Calculated properties

Q: What does BEEF-vdW give for a (001)-oriented slab of Pt₂Ta (about 10 Å thick, with Ag for the outermost Pt)?
A: The work function Φ is 5.02 eV.

Q: What does MS-PBEl give for Al₄HfTi₂ (I4/mmm, no. 139)?
A: The electronic density of states near the Fermi level (within about 0.4 eV) is 0.692 states/eV per atom.

Task: estimate the r2SCAN+SOC result for Si₂Ta₂Ti(100) surface (P4/mbm, no. 127) (13.2 Å film) (remark: doubtful: it includes the strain energy of another functional's geometry).
Answer: surface energy σ 2.98 J/m^2

Task: estimate the GGA-PBEsol result for Cu₂S₂SeSi(010) surface (Imm2, no. 44) (22.0 Å film).
Answer: surface energy σ 0.37 J/m^2